Task: estimate the r²SCAN result for Co2NiSi3 (space group P4/mmm, #123).
Answer: DOS within ~0.2 eV of E_F 0.619 states/eV per atom

Task: estimate the HSE result for C6GeSi3 (space group Cm, #8) (+1.5% (100) biaxial strain).
Answer: volume 10.3 Å³/atom

Q: What does r²SCAN+rVV10 give for B2 CoFe (space group Pm-3m, #221)?
A: The DOS within ~0.2 eV of E_F is 0.345 states/eV per atom, the avg. Fermi velocity v_F is 6.648 10⁵ m/s, the spin polarization near the Fermi level is -25.54 % and the max. atomic spin moment m_s is 3.084 Bohr magnetons.
In experiments on it, the ordered moment is 2.9 μB (for Fe).

Task: estimate the GGA-PBEsol result for H4Lu2S2Sr (space group I4/mmm, #139) (uniaxial strain ∥ [100]: +0.5%) (remark: without LO-TO splitting).
Answer: highest Γ-point phonon frequency 1097 cm-1

Task: estimate the r²SCAN result for AsBa4Cl5 (space group Immm, #71) (remark: doubtful).
Answer: hole effective mass (harmonic mean over directions) 2.749 mₑ

Task: estimate the GGA-PBEsol result for trirutile-type Bi2MgO6 (uniaxial strain ∥ [001]: +2%).
Answer: E(ε) − E(0) 3.158 meV per atom and stress along the uniaxial loading direction (positive for tension) 3.905 GPa

Q: What does r²SCAN give for Ca2LiPSe (space group P4/mmm, #123) (-3% (001) biaxial strain)?
A: The unit cell dimension a is 5.251 Å, the lattice parameter c is 4.480 Å, the mass density is 2.648 g/cc, the mean NN distance is 2.637 Å, the distance from calcium to the closest atom in its first coordination shell is 2.626 Å and the distance from calcium to the furthest atom in its first coordination sphere is 2.626 Å.

Task: estimate the GGA-PBEsol result for Ga2SbSe4 (space group I4/m, #87).
Answer: volume 25.0 Å³/atom

Q: What does SevenNet-l3i5+D3(BJ) (machine-learned potential) give for GeHg3O4 (space group P1, #1)?
A: The Voigt–Reuss–Hill shear modulus is 13.66 GPa, the E_VRH is 36.55 GPa, the Voigt-Reuss-Hill Poisson ratio ν_VRH is 0.338, the v_L (polycrystal) is 2.538 km/s, the transverse elastic wave velocity in the polycrystal is 1.257 km/s and the elastic Debye temperature θ_D is 161.1 K.

Task: estimate the GGA-PBEsol result for Mg3HfTi2N6 (space group C2/m).
Answer: transverse elastic wave velocity in the polycrystal 5.109 km/s and elastic Debye temperature θ_D 775.1 K

Q: What does HSE give for Al3Li (space group Cmmm, #65) (lattice fixed to that of ZnAl3)?
A: The computed E_g is 0.00 eV.

Task: estimate the RPA@r²SCAN result for W4SiC3 (space group Fmm2).
Answer: ΔE_f 0.19 eV/atom

Q: What does HSE give for MgCdS2 (space group Cm)?
A: The volume is 24.0 Å³/atom.

Task: estimate the HSE result for OSc3Ta (space group Pm-3m, #221) (remark: doubtful: it includes the strain energy of another functional's geometry).
Answer: ΔE_f -1.03 eV/atom

Task: estimate the r²SCAN result for Hf2WIn (space group P4/mmm).
Answer: bulk elastic modulus 141 GPa

Task: estimate the HSE result for Mn (space group R-3m, #166) (at 10 GPa).
Answer: DOS within ~0.2 eV of E_F 0.815 states/eV per atom and avg. Fermi velocity v_F 3.978 10⁵ m/s